compound; space group; theory; remark; net magnetic moment μ [μB per atom]
Ge12Si5; Fd-3m; HSE06 hybrid DFT; -; 0.00
SrLaScTiO6; Pc, #7; r2SCAN+U; -; 0.00
ZrRuTe (zirconium ruthenium telluride); P4/nmm, #129; r2SCAN meta-GGA; the magnetic order is undecided; 0.25
Pb8Ti15TcO39N; Cm, #8; r2SCANh; -; 0.00
Ni2Si3 (nickel silicide); P-3m1, #164; r2SCAN meta-GGA; -; 0.00
SrRh4Si3 (strontium rhodium silicide); P4/mmm, #123; r2SCAN meta-GGA; -; 0.00
Sr4Ga2HfWO12; P4/m; r2SCAN meta-GGA; -; 0.00
intermetallic V3CrRe5Al; I4/mmm, #139; r2SCAN meta-GGA; -; 0.00